First-principles data

Task: estimate the r2SCAN+U result for RbLiUCl6 (P-31c).
Answer: atomic volume 32.4 Å3/atom

Q: What does DFT-r2SCAN give for CaLaMg4Pt2 (Amm2)?
A: The ωp is 3.16 eV, the root mean square (RMS) electron velocity on the Fermi surface is 3.90 ×10⁵ m/s, the λ × ρ0 is 21.3 ×10⁻¹⁶ Ω m², the minimum plasma frequency is 2.21 eV, the largest principal plasma frequency is 3.76 eV and the product of bulk resistivity and mean free path (ρ0λ) along the optimal axis is 16.0 ×10⁻¹⁶ Ω m².